polar orthorhombic HfO₂ (Pca2₁), F–N defect pair (F_O–N_O), charge +1, spin 1/2, on the O site with 3 Hf at a mean 2.10 Å and the O site with 3 Hf at a mean 2.10 Å, about C1 symmetry, nucleus: O with 4 Hf at 2.12 to 2.24 Å, 2.79 Å from the atom with the most spin by DD-PBE0 on HSE06 geometries (remark: the electron may be partly the host's own) -> isotropic hyperfine interaction with the oxygen-17 nucleus -9.37 MHz, ¹⁷O anisotropic hfi parameter (A∥ − a)/2 -4.09 MHz, ¹⁷O quadrupole coupling constant -1.54 MHz, atomic spin population (Voronoi partitioning) 0.024 electrons
Zr at the Σ13 (431)[-111] symmetric tilt grain boundary in bcc Mo, substituting for Mo 1.7 Å from the boundary plane, one solute atom per 1.01 nm² by r2SCAN meta-GGA (remark: this method missed its lab check) -> ΔE_seg (bulk Mo substitutional reference, negative = exothermic segregation) -0.05 eV
glassy InGaZnO₄, reaction In-O + H2 → In-H + H-O of one molecule with one In-O bond, one representative bond (d = 2.18 Å), attacked In with 5 O neighbours, leaving O with 1 Ga, 1 Zn and 1 In neighbours at 114° and 126° to the bond by PBE0-D3(BJ) on r²SCAN+rVV10 geometries (remark: barely checked against measurements; a learned potential made the glass; probably about 0.2 eV too low, to judge by coupled cluster on molecules; the search is unsure in glasses with a metal; reducing the cations instead may be far more favourable) -> TS energy (relative to the isolated molecule and bare glass) 1.63 eV, activation energy Ea from the lowest-energy pre-reaction state at the bond 0.54 eV
an extra Zn atom in borophosphosilicate glass with three B and two P to 14 Si, charge 0, mean over cells by DD-PBE0 on r²SCAN geometries (remark: not checked against measurements; the glass is a bond-switching model) -> ΔE‡ for 10 Å migration from the lowest-energy site 2.37 eV
zircon-type HfSiO₄, N–N defect pair (N_O–N_O), charge +1, spin 1/2, about C1 symmetry, nucleus: N with 1 N at 1.37 Å, 1 Si at 1.76 Å and 2 Hf at 2.25 to 2.39 Å, part of the defect, 1.37 Å from the atom with the most spin by DD-PBE0 on HSE06 geometries (remark: a lower, rearranged state exists) -> isotropic hyperfine parameter A_iso of ¹⁴N 11.5 MHz, axial part b of the ¹⁴N hyperfine interaction (A∥ = a_iso + 2b) 12.5 MHz, e²Qq/h (¹⁴N) 4.34 MHz, atomic spin population (Voronoi partitioning) 0.232 electrons
reaction CH₃CH₂OH* → CH₃CHOH* + H* on Ru(0001) precovered with 1.3 DMBD per nm², 1.59 nm² cell, dmbd: 2,3-dimethylbutadiene by r²SCAN+rVV10//rev-vdW-DF2 (remark: not checked against measurements) -> ΔE of reaction with adsorbates at infinite separation -0.23 eV
wurtzite AlN (P6₃mc), aluminum–nitrogen divacancy (v_Al–v_N), M_tot = 1 μ_B at q = -1, M_tot = 0 μ_B at q = -2 by r2SCAN meta-GGA (remark: such energies were too low in their lab check) -> classical (Franck-Condon) emission energy for radiative electron capture at charge -1 1.73 eV, vertical defect-to-conduction-band transition energy, initial charge -2 3.49 eV, Eem for hole capture at q = -2 (vertical, if radiative) 1.41 eV, Franck-Condon photoionization energy for hole release from charge -1 3.18 eV
N on Si's site with added H near the interface of SiO2 on Si0.75Ge0.25(001) strained to Si, 8.1 Å from interface 1 on the Si₀.₇₅Ge₀.₂₅ side by HISS (remark: one site in one model; not checked against measurements) -> energy gain on capture of a free H atom (positive if bound) without change of the charge state +1 2.33 eV
orthorhombic MoCo₂B₄ (Immm), (100)-oriented single crystal, current direction [010], completely diffuse boundary scattering at the surfaces by r²SCAN + a Boltzmann size-effect model (remark: not checked against measurements; its bulk resistivity comes from a calculation that missed its lab check) -> ρ(295 K) of a square wire, w = h = 5 nm 26.2 μΩ-cm, ρ(295 K) of a square wire, w = h = 10 nm 17.6 μΩ-cm, ρ(295 K) of a square wire, w = h = 20 nm 13.2 μΩ-cm
bixbyite In₂O₃, Zn–H defect pair (Zn_In–Hᵢ), In site in a shell of 6 O, mean radius 2.19 Å, charge states +1 and 0 with net moments of 1 μB and 0 μB respectively, the 0 state being metastable by HISS (remark: this method missed its lab check) -> (+1/0) charge transition level above the VBM 1.03 eV, (+1/0) charge transition level below the CBM 2.52 eV
bare Re(0001), ordered monolayer of the thiol C10H5F17S (R-SH → RS* + ½ H2, R = 1H,1H,2H,2H-perfluorodecyl) by BEEF-vdW on rev-vdW-DF2 geometries (remark: not checked against measurements; a small difference, which magnifies errors) -> ΔE per added molecule (2.54 → 3.05 molecules/nm², ΔE < 0 favorable) -3.3 eV, ΔE per added molecule (3.05 → 3.81 molecules/nm², ΔE < 0 favorable) -2.1 eV
SiF₃N(CH₃)₂ adsorbed on the Co/Si termination of CoSi₂(110) by detailed balance with unit sticking on r²SCAN+rVV10//rev-vdW-DF2 (remark: the same calculation in rev-vdW-DF2 missed its lab check on binding energies) -> common logarithm of the desorption rate coefficient k_des in s⁻¹ at 200 °C 10.7, common logarithm of the desorption rate coefficient k_des in s⁻¹ at 300 °C 11.8, common logarithm of the desorption rate coefficient k_des in s⁻¹ at 400 °C 12.7
amorphous In-Ga-Zn-O (In:Ga:Zn = 4:1:1), O atom (neighbours Zn at 2.03 Å (which has 5 O), In at 2.05 Å (4 O), In at 2.11 Å (4 O); 2.75 Å from the defect) at an O vacancy holding two H (charge 0; as two H on metals; the missing O was bonded to 4 In; nearest metals In at 2.1 Å, In at 2.2 Å, In at 2.3 Å, In at 2.4 Å and Ga at 3.2 Å) by HSE06 on r²SCAN geometries (remark: such values missed their lab check; a learned potential made the glass) -> oxygen-17 quadrupolar coupling C_Q 6.12 MHz, quadrupolar asymmetry parameter ηQ 0.33
elementary step Si₂H₆* → SiH₃SiH₂* + H* on the Co/Si-terminated CoSi(100) surface precovered by 3.2 Me-amd nm⁻², 1.56 nm² cell, Me-amd: N,N'-dimethylacetamidinate by rev-vdW-DF2 (remark: the layer has a lower arrangement that the search missed) -> silicon-hydrogen distance in the activated complex (bond being broken) 2.40 Å, transition-state imaginary-mode wavenumber with immobile slab atoms, sign dropped 420 cm^-1, transition-state net Bader charge of the adsorbate -0.29 e, ZPVE correction to the forward barrier height -0.06 eV
silanol-terminated SiO₂ (α-cristobalite, (101) face) with 4.9 single ≡Si–OH sites per nm², V atom (in C6H18N3V; bonded to 3 N, and to O of the surface) of the adsorbed product of the step O-H* + V(NMe2)4 → O-V(NMe2)3* + HNMe2, areal coverage of 0.61 per square nanometer by r²SCAN ΔSCF on r²SCAN+rVV10 geometries (remark: not checked against measurements; the product may have lower forms; about the mean of a spin-split line; less sure for a transition metal in a compound) -> V 2p3/2 core-level binding energy shift ΔEB referenced to V coordinated by O and 3 Cl in the free VOCl₃ molecule -4.32 eV, V 2p3/2 CLS, initial-state component, relative to V bonded to O and 3 Cl in VOCl₃(g) -3.19 eV, core-hole screening (final-state) term of the V 2p3/2 shift relative to V bonded to O and 3 Cl in gaseous VOCl₃ -1.13 eV
pristine In₀.₅Ga₀.₅As(110), Ga atom (in C2H6Ga; bonded to 2 C, and to As of the surface) of reacted GaMe3 (split into C2H6Ga (on As) and CH3 (on Ga)), areal coverage of 0.69 per square nanometer by r²SCAN ΔSCF on r²SCAN+rVV10 geometries (remark: its lab check passed, but had no case like this; the alloy is an ordered stand-in; its calibration, in a metal, may not carry over; other products may be lower) -> Ga 2p3/2 core ionization energy (relative to the vacuum level of the surface with no adsorbate, calibrated using one experimental peak) 1122.29 eV